DFT results

r2SCAN-D4//ωB97X-D3(BJ) run on reactant complex of the gas-phase reaction Hf(CH3O)3Cp + Si(OH)3(Si(OH)3) → Hf(Si(OH)3)(CH3O)2Cp + Si(OH)3(OCH3), singlet; second reactant: a molecular model of an oxygen vacancy, which is an Si-Si bond; surface modeled: silica (remark: not checked against measurements) finished: relative enthalpy at 298 K (vs. separated reactants) = -73.1 kJ mol⁻¹
B3LYP-D4/C-PCM run on second intermediate in the aqueous cleavage of the Si-O bond of Si(NH2)(OH)2-OSiH3 (a cluster model of silicon oxynitride) by HF with HCl, 3 further explicit waters, etchant at 1 mol/L, its parts already together, associative path; at this point: adduct finished: Si(central)–O(leaving) bond length = 1.861 Å, new Si–F bond length = 1.634 Å, angle θ between the newly formed bond and the bond to the leaving group (LG) = 87 degrees